Simulation summary

- P-3m1 MgI2(01-11) on R-3m NaErS2(10-14), fit 2: r2SCAN+rVV10 separation work 0.551 J/m2, closest atomic contact across the interface 2.53 Å, interface dipole (ID) 0.933 eV
- Ag–AlGaSb2(001) interface: r2SCAN with HSE06 band edges (remark: this method failed a lab check: a barrier's change between two contacts on one III–V crystal; this method failed a lab check: a barrier's change between two nitrides or other such compounds on Si or Ge) barrier height Φ_Bn 0.543 eV, barrier height Φ_Bp 0.304 eV
- R-3m RbHoS2(10-14) on P63/mmc WSe2(0001): r2SCAN+rVV10 with HSE06 band edges (remark: 4f levels left out) VBM of RbHoS2 relative to WSe2 -0.159 eV, CBM of RbHoS2 relative to WSe2 1.58 eV
- Ir(110) deposited on Cu3VSe4(110): r2SCAN+rVV10 with HSE06 band edges (remark: this method failed a lab check: a barrier's change between two metals on one substrate) barrier height Φ_Bn 0.896 eV, barrier height Φ_Bp 0.800 eV
- F-43m ZnTe(110) on Fm-3m ZrO2(110): r2SCAN+rVV10 separation work 0.750 J/m2, closest atomic contact across the interface 1.86 Å, interface dipole (ID) 1.42 eV
- Na(110)/Hf2Ge(112): r2SCAN+rVV10 separation work 1.15 J/m2, closest atomic contact across the interface 2.89 Å, contact potential -0.777 eV
- Na(110) on a Ta-terminated tungsten carbide-structured TaN(0001) substrate: r2SCAN+rVV10 ideal work of separation (W_sep) 1.62 J/m2, min(W_sep, 2γ_metal) 0.526 J/m2, contact angle (CA) 0 degrees, equilibrium interfacial distance d_0 2.86 Å
- Dy–Cd2SeTe(001) interface: r2SCAN interface energy -2.85 J/m2
- Pb(111)–single-layer WSe2 interface: r2SCAN+rVV10 with HSE06 band edges (remark: this method failed a lab check: a barrier's change between two contacts, against spectra) barrier height Φ_Bn 0.529 eV, barrier height Φ_Bp 1.22 eV
- K0.5Na0.5TaO3–LaScO3 heterointerface, coherently strained to (001)-oriented LaScO3: a dielectric-dependent hybrid+SOC VBM of K0.5Na0.5TaO3 relative to LaScO3 0.0382 eV, computed energy gap of K0.5Na0.5TaO3 3.72 eV, computed energy gap of LaScO3 6.17 eV
- Mg(0001)/CaTiO3(001): r2SCAN+rVV10 closest atomic contact across the interface 1.97 Å, interface dipole (ID) 0.222 eV
- bilayer with SnSe2 on top of ZrNI: r2SCAN+rVV10 with HSE06 band edges CBM of SnSe2 relative to ZrNI -0.840 eV